## amorphous SiO2 surface with an OH density of 4.1 nm⁻², Mo(CO)6 adsorbed on a full inhibitor layer of pivalic acid (bound by tBuCOOH + OH* → C5H9O2* + H2O; 2.8 per nm²), simulation cell cross-section 1.45 nm²
r2SCAN+rVV10 results
remark: one patch of a glass that a learned potential made; the slab has a lower form
shortest O–O distance between the molecule and the surface: 2.96 angstrom
vertical distance of the precursor's Mo above the undisturbed layer's highest heavy atom: 1.3 angstrom
adsorbate net charge from Bader analysis: -0.03 e

## β-Si3N4(0001) with 6.0 × 10¹⁴ cm⁻² OH and 6.0 × 10¹⁴ cm⁻² NH, tricarbonyl(trimethylenemethane)ruthenium adsorbed on a full inhibitor layer of bis(dimethylamino)dimethylsilane (bound by SiMe2(NMe2)2 + H* → SiC4H12N* + C2H7N; 2.0 per nm²), simulation cell cross-section 1.50 nm²
r2SCAN+rVV10 results
remark: the slab has a lower form
shortest O–O distance between the molecule and the surface: 2.89 angstrom
vertical distance of the precursor's Ru above the undisturbed layer's highest heavy atom: 2.8 angstrom
adsorbate net charge from Bader analysis: -0.02 e